HSE06 ΔSCF on r2SCAN geometries gives an O atom (of a hydroxyl; neighbours Zn at 1.94 Å (which has 4 O), In at 2.06 Å (5 O); H at 0.979 Å; 0.98 Å from the defect) at interstitial H (charge +1; as a hydroxyl; nearest metals Zn at 2.5 Å, Zn at 2.5 Å, Zn at 2.5 Å, In at 2.6 Å and In at 2.7 Å) in amorphous indium gallium zinc oxide with an atomic ratio of In:Ga:Zn = 2:1:2 (remark: a learned potential made the glass; the structure isn't a minimum in HSE06; without the cell's charged background, about 0.2 eV higher per unit of positive charge) an O 1s core-level shift (CLS) from the mean O binding energy in the pristine film of 0.79 eV.

LAK ΔSCF on r2SCAN geometries gives an O atom (neighbours Ga at 1.89 Å (which has 4 O), Ga at 1.97 Å (4 O), In at 2.16 Å (4 O); 2.27 Å from the defect) at an O vacancy (charge +2; the missing O was bonded to 2 In and 1 Ga; nearest metals Ga at 2.1 Å, In at 2.4 Å, In at 2.8 Å, Ga at 3.5 Å and In at 3.8 Å) in melt-quenched amorphous InGaZnO4 (quench rate 270 K/ps) (remark: not checked against measurements; a learned potential made the glass; includes a lasting rearrangement of the glass; without the cell's charged background, about 0.2 eV higher per unit of positive charge) an O 1s core-level shift (CLS) from the mean O binding energy in the pristine film of 1.12 eV.

PBEsol ΔSCF on HSE06 geometries predicts that an O atom (bonded to 2 Si at 1.62 to 1.64 Å with an angle of 131°; 0.2 Å from the defect's centre; 3.2 Å into the amorphous Si4O5N2 from the interface) at an N vacancy (charge -1; 3.0 Å into the amorphous Si4O5N2 from the interface) in a stack of Si4O5N2 layer on the (001) surface of silicon (remark: atoms' shifts narrowly missed their lab check; one small model of the interface; atoms move off their sites) has an O 1s chemical shift from the average binding energy in the bulk-like region of the amorphous Si4O5N2 in the absence of the defect of -0.83 eV, an O 1s initial-state shift with respect to the average binding energy in the interior of the amorphous Si4O5N2 without the defect of -0.55 eV and a screening contribution to the O 1s binding-energy shift with respect to the average inside the a-Si4O5N2 without the defect of -0.28 eV.

HSE06 ΔSCF on r2SCAN geometries gives an O atom (neighbours Ga at 1.90 Å (which has 5 O), Zn at 1.91 Å (5 O), In at 2.08 Å (5 O); 2.57 Å from the defect) at an O vacancy (charge +2; the missing O was bonded to 3 In and 1 Zn; nearest metals In at 2.4 Å, In at 2.5 Å, In at 2.6 Å, Zn at 2.8 Å and In at 3.5 Å) in amorphous indium gallium zinc oxide with an atomic ratio of In:Ga:Zn = 3:1:2 (remark: not checked against measurements; a learned potential made the glass; without the cell's charged background, about 0.2 eV higher per unit of positive charge) an O 1s core-level shift (CLS) from the mean O binding energy in the pristine film of 0.03 eV.

HSE06 ΔSCF on r2SCAN geometries gives an O atom (neighbours Ga at 1.78 Å (which has 4 O), Zn at 2.00 Å (5 O), In at 2.08 Å (6 O); 3.02 Å from the defect) at interstitial H (charge -1; as H on metal; nearest metals Ga at 1.6 Å, Ga at 2.4 Å, Zn at 2.5 Å, Zn at 3.0 Å and In at 3.5 Å) in amorphous In-Ga-Zn oxide (In:Ga:Zn = 2:2:1) (remark: not checked against measurements; a learned potential made the glass; usually not the lowest form at this charge; includes a lasting rearrangement of the glass; without the cell's charged background, about 0.2 eV higher per unit of positive charge) an O 1s core-level shift (CLS) from the mean O binding energy in the pristine film of -0.59 eV.

LAK ΔSCF on r2SCAN geometries gives an O atom (neighbours Ga at 1.82 Å (which has 4 O), In at 2.04 Å (4 O), In at 2.18 Å (5 O); 2.54 Å from the defect) at an O vacancy holding one H (charge +1; as H on metal; the missing O was bonded to 3 In and 1 Ga; nearest metals In at 1.9 Å, In at 2.2 Å, In at 2.6 Å, Ga at 2.7 Å and In at 3.8 Å) in amorphous indium gallium zinc oxide with an atomic ratio of In:Ga:Zn = 3:2:1 (remark: not checked against measurements; a learned potential made the glass; without the cell's charged background, about 0.2 eV higher per unit of positive charge) an O 1s core-level shift (CLS) from the mean O binding energy in the pristine film of 0.54 eV.

PBEsol ΔSCF on r2SCAN+rVV10 geometries gives an O atom (in Cl3H2HfO3Zr; bonded to Hf and Zr) of the adsorbed product of the step Zr-O-H* + HfCl4 → Zr-O-HfCl3* + HCl (earlier: ZrCl4 binds at O-H and loses Cl as HCl, then H2O replaces the grafted group's Cl with OH, releasing HCl (three times)) on α-cristobalite SiO2(101) with 4.9 Q³ silanols/nm² (coverage 0.61 per nm²) (remark: not checked against measurements; the product may have lower forms) an E_B(O 1s) − E_B(O 1s of O bonded to 2 H in gas-phase H2O) of -3.38 eV.

r2SCAN ΔSCF predicts that an O atom (of a hydroxyl; neighbours Ga at 1.89 Å (which has 4 O), Zn at 2.17 Å (5 O), In at 2.19 Å (5 O); H at 1.012 Å; 1.01 Å from the defect) at interstitial H (charge +1; as a hydroxyl; nearest metals Ga at 2.5 Å, In at 2.6 Å, In at 2.6 Å, Zn at 2.8 Å and In at 2.9 Å) in amorphous indium gallium zinc oxide with an atomic ratio of In:Ga:Zn = 2:1:1 (remark: a learned potential made the glass; without the cell's charged background, about 0.2 eV higher per unit of positive charge) has an O 1s core-level shift (CLS) from the mean O binding energy in the pristine film of 1.55 eV.

PBEsol ΔSCF on HSE06 geometries predicts that an O atom (bonded to 2 Zr at 1.93 to 1.94 Å with an angle of 157°; 1.2 Å into the amorphous ZrO2 from the interface) in a stack of ZrO2 on SiO2 (both amorphous) (remark: atoms' shifts narrowly missed their lab check; one small model of the interface) has an O 1s core-level shift with respect to the mean binding energy in the a-ZrO2 interior of -0.43 eV, an initial-state contribution to the O 1s core-level shift relative to the mean line inside the amorphous ZrO2 of -0.52 eV and a final-state contribution to the O 1s core-level shift relative to the mean line inside the amorphous ZrO2 of 0.09 eV.

PBEsol ΔSCF on r2SCAN geometries predicts that the H–H complex (H(i)–H(i)) in alpha-SnO (space group P4/nmm) (charge +2, atom: O with 1 H at 0.99 Å, 3 Sn at 2.21 to 2.72 Å and 1 O at 2.72 Å, 1.0 Å from the defect) (remark: such values missed their lab check) has an O 1s core-level binding energy shift from the defect-free crystal of 1.73 eV.

PBEsol ΔSCF on HSE06 geometries gives an O atom (bonded to 4 Al at 1.77 to 2.02 Å; 2.7 Å into the amorphous Al2O3 from the SiO2/Al2O3 interface nearest the channel's lower face) in a stack of Al2O3/SiO2 on Si(001) (remark: atoms' shifts narrowly missed their lab check; one small model of the interface; includes this model's interface dipole) a shift in oxygen 1s binding energy from the average for atoms inside the amorphous SiO2 layer atop the channel of -0.28 eV, an initial-state term of the O 1s XPS chemical shift, measured from the mean peak position within the amorphous SiO2 layer on the upper channel surface of -0.09 eV and a core-hole relaxation part of the O 1s chemical shift with respect to the interior average of the amorphous SiO2 on the channel's upper surface of -0.19 eV.

LAK ΔSCF on r2SCAN geometries predicts that an O atom (bonded to 1 Ti at 1.83 Å and 1 Ta at 1.86 Å with an angle of 121°; 1.8 Å into the amorphous Ta2O5 from the electrode's outer plane) in a stack of TiN(001)/a-Ta2O5/TiN(001) stack with 5.2 extra O atoms per nm² (remark: atoms' shifts narrowly missed their lab check; one small model of the interface; the shift's zero is unsure by a few tenths of an eV) has an O 1s binding energy shift relative to the average in amorphous Ta2O5 at 3 to 5.5 Å from the metal of -0.67 eV.

HSE06 ΔSCF on r2SCAN geometries predicts that an O atom (neighbours Ga at 1.90 Å (which has 4 O), Ga at 2.00 Å (4 O), Ga at 2.12 Å (4 O), Ga at 2.14 Å (5 O); 2.28 Å from the defect) at an O vacancy (charge 0; the missing O was bonded to 3 Ga; nearest metals Ga at 1.5 Å, Ga at 1.7 Å, Ga at 2.0 Å, Ga at 2.8 Å and Ga at 3.1 Å) in amorphous Ga2O3 (a-Ga2O3) (remark: not checked against measurements; a learned potential made the glass) has an O 1s core-level shift (CLS) from the mean O binding energy in the pristine film of 0.65 eV.

r2SCAN ΔSCF predicts that an O atom (of a hydroxyl; neighbours Zn at 2.15 Å (which has 5 O), Zn at 2.20 Å (5 O), In at 2.25 Å (5 O), In at 2.61 Å (6 O); H at 0.998 Å; 1.0 Å from the defect) at interstitial H (charge -1; as a hydroxyl; nearest metals Zn at 2.3 Å, Zn at 2.3 Å, Zn at 2.5 Å, In at 2.6 Å and Ga at 2.7 Å) in amorphous indium gallium zinc oxide with an atomic ratio of In:Ga:Zn = 5:1:6 (remark: a learned potential made the glass; it may ionize in a larger cell; metals trap two of the electrons, and in HSE06 such forms are almost never as stable as charge +1; includes a lasting rearrangement of the glass; without the cell's charged background, about 0.2 eV higher per unit of positive charge) has an O 1s core-level shift (CLS) from the mean O binding energy in the pristine film of 0.97 eV.

RPBE ΔSCF on r2SCAN+rVV10 geometries gives an O atom (bonded to C, and to Ti of the surface) of intact adsorbed acetone on clean TiN(100) surface (coverage 0.86 per nm²) (remark: not checked against measurements) a core-level O 1s binding-energy shift (relative to O bonded to C in gaseous acetone, after adding the adsorbate-free surface's work function) of -4.68 eV.

HSE06 ΔSCF predicts that an O atom (bonded to 3 Zr at 2.06 to 2.12 Å; 4.9 Å from the defect's centre; 4.0 Å into the amorphous ZrO2 from the interface) at an O vacancy (charge 0; 0.3 Å into the amorphous Al2O3 from the interface) in a stack of ZrO2 on Al2O3 (both amorphous) (remark: atoms' shifts narrowly missed their lab check; one small model of the interface) has an O 1s core-level shift (CLS) referenced to the same atom in the defect-free cell of 0.03 eV.